crystal & space group & case & method & result \\
\hline
clinopyroxene CaMgGe$_{2}$O$_{6}$ & - & at T = 300 K & DFT (r2SCAN) & lattice thermal conductivity (κ$_{l}$) along [100] 5.3 W/m-K; lattice thermal conductivity κ$_{l}$ in the b direction 4.5 W/m-K; lattice thermal conductivity along the c axis 7.1 W/m-K \\
Ba$_{3}$SrMg$_{4}$F$_{16}$ & Cm, no. 8 & - & DFT (r2SCAN) & ν of the strongest IR band 274 1/cm; highest infrared intensity among the vibrational modes 1049 km/mol; total intensity of the IR-active modes 5858 km/mol; highest polar LO phonon frequency 577 1/cm \\
Cs$_{4}$Cu$_{3}$F$_{10}$ & C2, no. 5 & - & DFT (r2SCAN) & minimum Cu–F interatomic distance 1.88 angstrom; minimum Cs–F interatomic distance 3.01 angstrom \\
InI & Cmcm, no. 63 & n-type conduction & r2SCAN+SOC & peak τ-scaled power factor σS²/τ at 300 K under the constraint abs(S) ≥ 100 μV K⁻¹ 4.5 ×10¹⁰ W/(m K² s); peak τ-scaled power factor σS²/τ at 600 K under the constraint abs(S) ≥ 100 μV K⁻¹ 16 ×10¹⁰ W/(m K² s) \\
BaSn$_{2}$O$_{3}$ & C2/c, no. 15 & - & HSE06+SOC & electrical conductivity per relaxation time σ/τ of the undoped material at 900 K 0.00031 ×10¹⁸ per Ω m s \\
V$_{8}$C$_{7}$ & P4$_{3}$32, no. 212 & - & DFT (r2SCAN) & square root of the per-axis mean-square displacement (MSD) of V at 0 K 0.035 angstrom; square root of the per-axis mean-square displacement (MSD) of C at 0 K 0.049 angstrom \\
Mg$_{2}$Ga$_{2}$Se$_{2}$S$_{3}$ & P$\bar{3}$m1, no. 164 & - & r2SCAN+rVV10 & average on-site force constant of Mg 82 N/m; average on-site force constant of Ga 174 N/m; average on-site force constant of Se 137 N/m; average on-site force constant of S 130 N/m \\
Ba2YNbO6 & I4/m & holes & r2SCAN+SOC & Seebeck coefficient at 600 K and a carrier concentration of 1e+18 cm⁻³ 835 uV/K; Seebeck coefficient at 600 K and a carrier concentration of 1e+19 cm⁻³ 637 uV/K; Seebeck coefficient at 600 K and a carrier concentration of 1e+20 cm⁻³ 439 uV/K; Seebeck coefficient at 600 K and a carrier concentration of 1e+21 cm⁻³ 241 uV/K \\